Within PBE0-D3(BJ), gaseous Sc(OEt)3 is found to have a dipole moment of 0.18 D, a HOMO energy of -7.16 eV, a computed HOMO-LUMO gap of 5.85 eV, a zero-point energy of 549.8 kJ/mol, a standard entropy at 298 K of 547 J/(mol K) and a harmonic wavenumber of the strongest infrared band of 1206 cm-1.
Within ωB97X-D3(BJ), gaseous PH2(CF3)⁻ (doublet, anion of: (trifluoromethyl)phosphine) (remark: the ion is at best metastable) is found to have a Hirshfeld charge on the P atom of -0.34 e, a Hirshfeld charge on each H atom of -0.05 e, a Hirshfeld charge on the trifluoromethyl ligand of -0.56 e, a Hirshfeld spin population on the P atom of 0.62, a Hirshfeld spin population on each H atom of 0.02 and a Hirshfeld spin population on the trifluoromethyl ligand of 0.34.
a free-standing (110) film of 8 cation layers cut from polar orthorhombic (Pca21) ZrO2 (polar axis c, with 3 H2O taken up on each face per 37 Å² cell) was studied in r2SCAN+rVV10 (remark: not checked against measurements), where its mean bond length of OH bound to 3 cations (at the surface) equals 2.29 Å, its mean Bader charge of OH bound to 3 cations (at the surface) equals -0.70 e, its mean bond length of H2O bound to 1 cation (at the surface) equals 2.25 Å and its mean Bader charge of H2O bound to 1 cation (at the surface) equals -0.02 e.
Within dielectric-dependent range-separated hybrid r2SCAN, vanadium on Mo's site in free-standing monolayer MoS2 (2H) under 2% biaxial compression (remark: such values missed their lab check) is found to have a transition level above valence band (+1/0) of 0.13 eV, a transition level below conduction band (+1/0) of 2.89 eV, a transition level relative to the vacuum level (+1/0) of -6.45 eV, a transition level above valence band (0/-1) of 1.00 eV, a transition level below conduction band (0/-1) of 2.02 eV and a transition level relative to the vacuum level (0/-1) of -5.58 eV.
HI* → H* + I* on N/Ti-terminated TiN(100) was studied in harmonic transition-state theory on optB88-vdW//rev-vdW-DF2 (remark: the same calculation in rev-vdW-DF2 missed its lab check on barriers; the saddle is mainly another motion than the bond's breaking), where its log10 of the backward rate constant in s⁻¹ (300 °C, per site at unit coverages) equals 1.7 and its log10 of the reaction probability per collision from the gas (300 °C) equals 0.0.
Within ωB97M-V/SMD//B3LYP-D4, the aqueous cleavage of the Si-N bond of Si(NH2)3-NHSi(CH3)3 (a cluster model of SiCN) by acid hydrolysis with H3O⁺ (3 further explicit waters, etchant at 1 mol/L, an alternative to the lowest path found, associative path) (remark: this method missed its lab check; the vibrations don't confirm a saddle; ωB97M-V's Si-N barriers are far below those from measured etch rates) is found to have a Gibbs energy barrier at 25 °C (largest rise from the reactants or any minimum reached first) of 32.4 kJ/mol.
Within r2SCAN+rVV10, the etch step (*Ge)2SiF2 + F(g) → (*Ge)SiF3 + *Ge• (F• breaking the Si-Ge back bond, from the Si side; once the site has reacted with 1 F2; Ge in place of three of the site's Si neighbours) on Si(100)-(2×1):F with one F on each dimer atom (1.18 nm² cell) (remark: its electronic state is in doubt; the saddle covers only a later part of the step) is found to have a Si-F distance at the transition state (a bond that the reaction forms) of 1.65 Å, a Si-Ge distance at the transition state (a bond that the reaction breaks) of 2.54 Å and a lower bound on the transition state's imaginary frequency of 79 cm-1.
gaseous HfCl4(NCMe) (name: (acetonitrile)tetrachlorohafnium) was studied in ωB97M-V//ωB97X-D3(BJ), where its change in the cation's energy on relaxing from the neutral's geometry equals -1.12 eV and its change in the anion's energy on relaxing from the neutral's geometry equals -0.88 eV.
The etch step (*O)2Si(CH3)2 + H2O(g) → (*O)2Si(CH3)(OH) + CH4(g) (H2O replacing CH3) on SiO2 (amorphous, Si-CH3 coverage 4.1 nm⁻²) (at the Si that starts bonded to O at 1.64, O at 1.65, C at 1.84 and C at 1.85 Å, whose 1.85 Å bond breaks, 1.45 nm² cell) was studied in HSE06-D3(BJ)//r2SCAN+rVV10 (remark: one patch of a glass that a learned potential made; one site of one small amorphous model), where its computed gap of the thin slab with its surface states (before the step) equals 6.96 eV, its highest occupied level of the slab (before the step, relative to vacuum) equals -7.94 eV, its lowest unoccupied level of the slab (before the step, relative to vacuum) equals -0.98 eV and its computed gap of the thin slab with its surface states (at the transition state) equals 6.43 eV.
H2 adsorbed on a full inhibitor layer of ethanol (bound by EtOH + OH* → C2H5O* + H2O; 5.4 per nm²) on amorphous Al2O3 surface bearing 7.2 OH groups per nm² (1.11 nm² cell, gas at 10 Pa) was studied in transition-state theory on optB88-vdW//r2SCAN+rVV10 (remark: r2SCAN+rVV10 missed its lab check on layers' densities and losses; one patch of a glass that a learned potential made; the reference surface relaxed to a lower form; the slab has a lower form), where its log10 of the equilibrium fractional coverage by the intact molecule, ignoring reactions (250 °C) equals -8.8.
Within harmonic transition-state theory on RPBE//rev-vdW-DF2, the reaction CH3OH* → CH3* + OH* on Ir(111) precovered with 1.9 (EtCp) per nm² (1.61 nm² cell) is found to have a log10 of the backward rate constant in s⁻¹ (300 °C, per site at unit coverages) of -9.6 and a log10 of the reaction probability per collision from the gas (300 °C, if the layer doesn't block it) of -25.1.
Within LAK on r2SCAN geometries, an O atom (bonded to 3 In and 1 Zn; 2.82 Å from the defect) at an O vacancy holding one H (charge -1; as H on metal; the missing O was bonded to 3 In and 1 Ga; nearest metals In at 2.2 Å, In at 2.2 Å, Ga at 2.6 Å, In at 2.9 Å and In at 3.0 Å) in non-crystalline In–Ga–Zn oxide with [In]:[Ga]:[Zn] = 4:1:1 (remark: such values missed their lab check; a learned potential made the glass; metals trap two of the electrons, and in HSE06 such forms are almost never as stable as charge +1; includes a lasting rearrangement of the glass) is found to have a quadrupole coupling C_Q of ¹⁷O of -2.36 MHz.
Within rev-vdW-DF2//r2SCAN+rVV10, the etch step (*Ge)(*GeH)2GeH + HBr(g) → (*Ge)(*GeH)GeHBr + *GeH2 (HBr breaking the Ge-Ge chain bond) on (110) surface of germanium with every outermost atom terminated by a single hydrogen atom (1.36 nm² cell) (remark: not checked against measurements) is found to have an adsorption energy before reaction (negative if bound) of -0.17 eV and a reaction energy (from the separated reactants to the product) of 0.26 eV.
Within r²SCAN, a F substitutional on O in wurtzite BeO (charge +1) (remark: such values missed their lab check) is found to have an initial-state O 1s binding-energy shift from the perfect crystal (mean over 12 atoms 2.7 Å from the defect's centre) of 0.78 eV.
Interstitial Ni in beta-Ga2O3 was studied in DD-RSH-CAM (remark: a lower state may be missing; the carriers may be the host's own; a charge may not be stable; a further charge may be stable; this method missed its lab check), where its highest stable charge equals 4 e.
an isolated pair of neutral K and Cr atoms (lowest electronic state found, relative to the separate atoms) was studied in scalar-relativistic CCSD(T) (remark: not checked against measurements), where its interaction energy (1.8 Å apart) equals 3.774 eV.